Within LC-ωPBE-D3(BJ)/SMD//B3LYP-D4, the reaction of HCl with In(OH)₂(AsH₂)(H₂O) in water to give AsH₃ and InCl(OH)₂(H₂O) (undissociated molecules at 1 mol/L in pure water, no explicit solvent) (remark: checked against only a few measurements) is found to have a Gibbs energy of reaction at 25 °C of -52.1 kJ/mol.
gaseous ReMe (name: methylrhenium) was studied in PBE0-D3(BJ)//ωB97X-D3(BJ) (remark: not checked against measurements), where its adiabatic ionization energy equals 6.91 eV, its vertical electron affinity equals 0.45 eV, its adiabatic electron affinity equals 0.54 eV and its anion vertical detachment energy equals 0.72 eV.
One HCl molecule in hydrogenated amorphous silicon, with 10% H (modelled as H12Si108) (at one cell's bottleneck, in a ring of 16 Si atoms, centred 1.29 Å from the nearest atom of the undisturbed glass, closest contact H to H 1.34 Å) was studied in r²SCAN on r²SCAN+rVV10 geometries (remark: not checked against measurements; a learned potential made the glass; for the intact gas, which may also react with the glass), where its barrier to permeation (highest point of the easiest path through the glass, relative to the free gas) equals 2.16 eV and its barrier to diffusion (highest point of the easiest path through the glass, relative to the lowest site) equals 1.84 eV.
the reaction WOCl4(g) + 5/3 Si3H8(g) → WSi2(s) + 2 SiCl2(g) + SiO(g) + 20/3 H2(g) was studied in RPBE//rev-vdW-DF2 (remark: this method missed its lab check, putting depositions too far uphill), where its electronic reaction energy equals 1.15 eV, its reaction free energy with each gas at 1 bar (200 °C) equals -3.08 eV, its reaction free energy with each gas at 1 bar (300 °C) equals -3.87 eV and its reaction free energy with each gas at 1 bar (400 °C) equals -4.67 eV.
Within transition-state theory on r²SCAN+rVV10, the reaction [CH2O]* + Mo(cht)(CO)3 → [CH2O]Mo(cht)(CO)2* + CO (Mo(cht)(CO)3 = tricarbonyl(cycloheptatriene)molybdenum) at a full inhibitor layer of trimethoxy(propyl)silane (bound by Si(nPr)(OMe)3 → SiC5H13O2* + CH2O* + ½ H2; 2.0 per nm²) on clean Mo(110) surface (1.54 nm² cell, gas at 10 Pa) (remark: not checked against measurements; a spectator ligand has slipped on or left its metal; no saddle was found; the products lie above the transition state; with estimated vibrations) is found to have a log10 of the net rate per site in s⁻¹, ignoring competing reactions (150 °C) of -28.4, a log10 of the net rate per site in s⁻¹, ignoring competing reactions (250 °C) of -22.9 and a log10 of the net rate per site in s⁻¹, ignoring competing reactions (350 °C) of -19.1.
Within r²SCAN with semicore states, an O atom (bonded to 2 In and 1 Zn at 2.00 to 2.05 Å) in amorphous mixed oxide of indium, gallium and zinc in the atomic proportions 1:1:2 (defect-free, quenched sample 5) (remark: such values missed their lab check; a learned potential made the glass; the sign means little, as η is near 1) is found to have a quadrupole coupling C_Q of ¹⁷O of 2.61 MHz.
a free-standing (101) film of 8 cation layers cut from polar orthorhombic (Pca21) ZrO2 (polar axis c, 1×2 cell, with 1 × (OH⁻ added on the positive face and H⁺ added on the negative face) per 74 Å² cell) was studied in r²SCAN+rVV10 (remark: not checked against measurements; sensitive to the arrangement of H; the k-mesh can miss a band edge), where its electron affinity (from the bulk band edge, polarization's positive face) equals 1.71 eV and its electron affinity (from the bulk band edge, polarization's negative face) equals 2.54 eV.
The ligand transfer F* + AlH(CH3)2 → H* + AlF(CH3)2, which hands H to a top Hf atom (originally bonded to 5 F and 3 O) on F-covered monoclinic HfO₂(1̄11), 18.3 F atoms/nm² (1.31 nm² cell) was studied in r²SCAN+rVV10 (remark: not checked against measurements; other bonds change too; the starting site has a lower form; the surface is metastable, as it has a lower form), where its reaction energy (from the separated reactants to the separated products) equals 0.02 eV, its reaction energy (from the separated reactants to the adsorbed products, before desorption) equals -2.43 eV and its desorption energy of the gaseous product equals 2.45 eV.